Q: What does r2SCAN+U give for Mn4O7 (space group P-1)?
A: The K_0 is 146 GPa.

Q: What does r2SCAN give for the Ta3W(0 1 0) surface (space group Immm)?
A: The E_vac − E_F is 4.84 eV.

Q: What does HSE06 give for ScRhW3O12 (space group R-3)?
A: The theoretical band gap is 3.86 eV.

Task: estimate the r2SCAN+rVV10 result for AlTaWO7 (space group P63mc).
Answer: cell volume per atom 12.4 Å³/atom

Task: estimate the HSE06 result for Mo3O5 (space group P-1).
Answer: theoretical band gap 0.92 eV

Task: estimate the r2SCAN result for Al2GeO5 (space group C2/c).
Answer: density 4.76 g/cm^3, decomposition energy ΔE_d (compound minus competing phases) 29 meV/atom and E_coh 5.89 eV/atom

Q: What does r2SCAN give for YScMnNiIr (space group Cm)?
A: The density is 7.99 g/cm^3, the decomposition energy ΔE_d (compound minus competing phases) is 47 meV/atom, the E_coh is 5.21 eV/atom and the DOS at the Fermi level is 0.58 per eV per atom.

Task: estimate the r2SCAN+U result for Fe3Rh7O15 (space group P63/mcm).
Answer: net magnetization after relaxing the spin orientations 0.00 T and energy of the FM state above the lowest magnetic order (collinear or noncollinear) 319 meV per magnetic atom